the TS of the protolysis MoF5(g) + (CH3)3CNH2(g) → Mo((CH3)3CNH)F4(g) + HF(g) (doublet path) was studied in ωB97X-D3(BJ), where its r_H–F (forming bond) equals 1.02 angstrom and its Mayer bond order of the incipient H···F bond equals 0.72.

Within ωB97X-D3(BJ), the reactant complex (RC) for RuF5 + (CH3)3CNH2 → Ru((CH3)3CNH)F4 + HF (protolysis, gas phase) (quartet) is found to have a H–F distance (bond formed in the reaction) of 2.49 angstrom and a bond order (Mayer) of the H–F bond formed on going from reactants to products of 0.00.

Within ωB97X-D3(BJ), the encounter complex in the gas-phase protolytic reaction of GaF3 with CH3CH2OH yielding Ga(CH3CH2O)F2 and HF (singlet) is found to have a H–F distance (bond formed in the reaction) of 2.60 angstrom and a bond order (Mayer) of the H–F bond formed on going from reactants to products of 0.00.

the transition state of the gas-phase protolysis PtF6 + HN(CH3)2 → Pt(N(CH3)2)F5 + HF (singlet path) was studied in ωB97X-D3(BJ) (remark: spin-contaminated), where its r_H–F (forming bond) equals 0.97 angstrom and its Mayer bond order of the incipient H···F bond equals 0.84.